HSE06 + one-dimensional multiphonon theory predicts that the magnesium-zinc pair (Mg<sub>Zn</sub>–Zn<sub>Ga</sub>) in indium gallium zinc oxide in P2/m, #10 (ordered cations, spin moment of 1 μB in the 0 charge state and 0 μB in the -1 charge state) (remark: from an extrapolated curve; near or past the s-wave limit, so it only shows fast capture; such values missed their lab check badly, and real capture can be far faster) has a direct multiphonon-emission cross section for valence-band hole capture at 300 K, q = -1 of 2.9e-13 cm², a direct multiphonon-emission cross section for valence-band hole capture at 150 K, q = -1 of 6.6e-13 cm², a direct multiphonon-emission cross section for valence-band hole capture at 450 K, q = -1 of 1.7e-13 cm², a nonradiative hole capture coefficient at 300 K, direct multiphonon emission, for a centre initially in charge state -1 of 2.4e-06 cm³/s and an activation energy of the hole capture cross section near 300 K for charge state -1 of -0.03 eV.

r²SCAN ΔSCF on HSE06 geometries predicts that an added Sb atom (bonded to 3 N at 2.11 to 2.43 Å and 1 Si at 2.62 Å; 6.5 Å into the amorphous Si3N4 from the interface) at a Si dangling bond (backed by three N) with Sb in place of the Si (charge -2; 6.5 Å into the amorphous Si3N4 from the interface) in a stack of Si<sub>3</sub>N<sub>4</sub> with an overlayer of SiO<sub>2</sub> (remark: atoms' shifts narrowly missed their lab check; one small model of the interface; the defect has rebonded away from its first site) has an offset of the Sb 3d binding energy, referenced to the amorphous Si<sub>3</sub>N<sub>4</sub> VBM, from the vacuum-referenced value for SbH<sub>3</sub> vapor of -8.94 eV.